Simulation summary

We ran r2SCAN on RbAg3Au2 in Cmcm and found that its formation energy is -0.09 eV per atom.